When hcp Sc (P63/mmc) is calculated with DFT (PBE), the density of states within about 0.2 eV of the Fermi energy is 2.021 states/eV per atom and the avg. Fermi velocity v_F is 2.260 10⁵ m/s.